## Sr3Ge2O7 in I4/mmm, -3% [110] uniaxial strain
PBEsol results
conduction-band effective mass: 0.36 m_0

## AlIrZrMg in F-43m
mTASK results
conduction-band effective mass: 1.30 m_0